Computed values

At the r2SCAN meta-GGA level, InZn2Ba2 (space group C2/m) shows a volume-normalised absorption cross-section of a small spherical particle in water over 400–700 nm of 20 μm²/μm³ and a volume-normalised absorption cross-section of a small spherical particle in water over 700–1350 nm of 6.6 μm²/μm³. At the r2SCAN+rVV10 level, PdLaSb (space group P63mc) shows a volume-normalised absorption cross-section of a small spherical particle in water over 400–700 nm of 15 μm²/μm³ and a volume-normalised absorption cross-section of a small spherical particle in water over 700–1350 nm of 2.0 μm²/μm³. At the r2SCAN meta-GGA level, Zn3CuNi5 (space group P-62m) shows a volume-normalised absorption cross-section of a small spherical particle in water over 400–700 nm of 22 μm²/μm³ and a volume-normalised absorption cross-section of a small spherical particle in water over 700–1350 nm of 4.7 μm²/μm³. At the r2SCAN meta-GGA level, AuCa2SrN (space group P4/mmm) shows a volume-normalised absorption cross-section of a small spherical particle in water over 400–700 nm of 19 μm²/μm³ and a volume-normalised absorption cross-section of a small spherical particle in water over 700–1350 nm of 25 μm²/μm³. According to r2SCAN meta-GGA, NbFe9Al2 (space group P4/mmm) has a volume-normalised absorption cross-section of a small spherical particle in water over 400–700 nm of 12 μm²/μm³ and a volume-normalised absorption cross-section of a small spherical particle in water over 700–1350 nm of 3.3 μm²/μm³. At the r2SCAN+rVV10 level, Zn2GaTe4 (space group I-42m) shows a volume-normalised absorption cross-section of a small spherical particle in water over 400–700 nm of 5.1 μm²/μm³ and a volume-normalised absorption cross-section of a small spherical particle in water over 700–1350 nm of 16 μm²/μm³. At the r2SCAN meta-GGA level, Rh2CoV (space group P4/mmm) shows a volume-normalised absorption cross-section of a small spherical particle in water over 400–700 nm of 7.2 μm²/μm³ and a volume-normalised absorption cross-section of a small spherical particle in water over 700–1350 nm of 2.5 μm²/μm³. At the r2SCAN+rVV10 level, Bi5Y4Ca (space group Immm) shows a volume-normalised absorption cross-section of a small spherical particle in water over 400–700 nm of 13 μm²/μm³ and a volume-normalised absorption cross-section of a small spherical particle in water over 700–1350 nm of 7.4 μm²/μm³. According to r2SCAN meta-GGA, CoCeSb2 (space group P4/nmm) has a volume-normalised absorption cross-section of a small spherical particle in water over 400–700 nm of 18 μm²/μm³ and a volume-normalised absorption cross-section of a small spherical particle in water over 700–1350 nm of 5.4 μm²/μm³. At the r2SCAN meta-GGA level, In3Rh2NiZr2Hf (space group Amm2) shows a volume-normalised absorption cross-section of a small spherical particle in water over 400–700 nm of 11 μm²/μm³ and a volume-normalised absorption cross-section of a small spherical particle in water over 700–1350 nm of 4.0 μm²/μm³. At the r2SCAN meta-GGA level, Bi2Au9Sr (space group R-3m) shows a volume-normalised absorption cross-section of a small spherical particle in water over 400–700 nm of 15 μm²/μm³ and a volume-normalised absorption cross-section of a small spherical particle in water over 700–1350 nm of 5.2 μm²/μm³. At the r2SCAN+rVV10 level, Rh3PtSe8 (space group C2/m) shows a volume-normalised absorption cross-section of a small spherical particle in water over 400–700 nm of 14 μm²/μm³ and a volume-normalised absorption cross-section of a small spherical particle in water over 700–1350 nm of 6.9 μm²/μm³. According to r2SCAN meta-GGA, Mn2NbB4 (space group Immm) has a volume-normalised absorption cross-section of a small spherical particle in water over 400–700 nm of 14 μm²/μm³ and a volume-normalised absorption cross-section of a small spherical particle in water over 700–1350 nm of 4.4 μm²/μm³. According to r2SCAN meta-GGA, GaPtPdLa (space group P-3m1) has a volume-normalised absorption cross-section of a small spherical particle in water over 400–700 nm of 21 μm²/μm³ and a volume-normalised absorption cross-section of a small spherical particle in water over 700–1350 nm of 6.7 μm²/μm³. At the r2SCAN meta-GGA level, SnMgCa2 (space group Fm-3m) shows a volume-normalised absorption cross-section of a small spherical particle in water over 400–700 nm of 15 μm²/μm³ and a volume-normalised absorption cross-section of a small spherical particle in water over 700–1350 nm of 7.0 μm²/μm³. According to r2SCAN meta-GGA, ZrNbZn4 (space group F-43m) has a volume-normalised absorption cross-section of a small spherical particle in water over 400–700 nm of 14 μm²/μm³ and a volume-normalised absorption cross-section of a small spherical particle in water over 700–1350 nm of 4.7 μm²/μm³. According to r2SCAN meta-GGA, Ag2PdMg6 (space group P-3m1) has a volume-normalised absorption cross-section of a small spherical particle in water over 400–700 nm of 13 μm²/μm³ and a volume-normalised absorption cross-section of a small spherical particle in water over 700–1350 nm of 4.1 μm²/μm³. At the r2SCAN meta-GGA level, La4YMg2 (space group R-3m) shows a volume-normalised absorption cross-section of a small spherical particle in water over 400–700 nm of 19 μm²/μm³ and a volume-normalised absorption cross-section of a small spherical particle in water over 700–1350 nm of 4.1 μm²/μm³. According to r2SCAN meta-GGA, AlIn2Pt3Zr3 (space group Amm2) has a volume-normalised absorption cross-section of a small spherical particle in water over 400–700 nm of 13 μm²/μm³ and a volume-normalised absorption cross-section of a small spherical particle in water over 700–1350 nm of 3.9 μm²/μm³. At the r2SCAN meta-GGA level, HfPtAg (space group P4/nmm) shows a volume-normalised absorption cross-section of a small spherical particle in water over 400–700 nm of 10 μm²/μm³ and a volume-normalised absorption cross-section of a small spherical particle in water over 700–1350 nm of 7.4 μm²/μm³. According to r2SCAN meta-GGA, Sn3NiCo2Sc3 (space group P-62m) has a volume-normalised absorption cross-section of a small spherical particle in water over 400–700 nm of 11 μm²/μm³ and a volume-normalised absorption cross-section of a small spherical particle in water over 700–1350 nm of 3.6 μm²/μm³. At the r2SCAN meta-GGA level, Ca5B3N6 (space group Im-3m) shows a volume-normalised absorption cross-section of a small spherical particle in water over 400–700 nm of 3.2 μm²/μm³ and a volume-normalised absorption cross-section of a small spherical particle in water over 700–1350 nm of 17 μm²/μm³. According to r2SCAN meta-GGA, Sr2Pd3Si2 (space group C2/m) has a volume-normalised absorption cross-section of a small spherical particle in water over 400–700 nm of 21 μm²/μm³ and a volume-normalised absorption cross-section of a small spherical particle in water over 700–1350 nm of 5.2 μm²/μm³. According to r2SCAN meta-GGA, BiU2N2 (space group I4/mmm) has a volume-normalised absorption cross-section of a small spherical particle in water over 400–700 nm of 13 μm²/μm³ and a volume-normalised absorption cross-section of a small spherical particle in water over 700–1350 nm of 5.2 μm²/μm³. According to r2SCAN meta-GGA, Pd5Si (space group C2/m) has a volume-normalised absorption cross-section of a small spherical particle in water over 400–700 nm of 18 μm²/μm³ and a volume-normalised absorption cross-section of a small spherical particle in water over 700–1350 nm of 4.0 μm²/μm³. According to r2SCAN meta-GGA, Bi2LaO4Se (space group P4/mmm) has a volume-normalised absorption cross-section of a small spherical particle in water over 400–700 nm of 3.9 μm²/μm³ and a volume-normalised absorption cross-section of a small spherical particle in water over 700–1350 nm of 10 μm²/μm³. According to r2SCAN+rVV10, MoWTe2S2 (space group P-6m2) has a volume-normalised absorption cross-section of a small spherical particle in water over 400–700 nm of 6.2 μm²/μm³ and a volume-normalised absorption cross-section of a small spherical particle in water over 700–1350 nm of 1.1 μm²/μm³. According to r2SCAN meta-GGA, Ag5Ge (space group Cmmm) has a volume-normalised absorption cross-section of a small spherical particle in water over 400–700 nm of 22 μm²/μm³ and a volume-normalised absorption cross-section of a small spherical particle in water over 700–1350 nm of 3.1 μm²/μm³. At the r2SCAN meta-GGA level, GaIrNiTi (space group I-4m2) shows a volume-normalised absorption cross-section of a small spherical particle in water over 400–700 nm of 10 μm²/μm³ and a volume-normalised absorption cross-section of a small spherical particle in water over 700–1350 nm of 2.8 μm²/μm³. According to r2SCAN+rVV10, SnY5Se4 (space group I4/m) has a volume-normalised absorption cross-section of a small spherical particle in water over 400–700 nm of 19 μm²/μm³ and a volume-normalised absorption cross-section of a small spherical particle in water over 700–1350 nm of 21 μm²/μm³. At the r2SCAN meta-GGA level, Sn3InCu4Sr2 (space group P-4m2) shows a volume-normalised absorption cross-section of a small spherical particle in water over 400–700 nm of 25 μm²/μm³ and a volume-normalised absorption cross-section of a small spherical particle in water over 700–1350 nm of 6.0 μm²/μm³. According to r2SCAN meta-GGA, AuPtCa4 (space group C2/c) has a volume-normalised absorption cross-section of a small spherical particle in water over 400–700 nm of 51 μm²/μm³ and a volume-normalised absorption cross-section of a small spherical particle in water over 700–1350 nm of 5.8 μm²/μm³.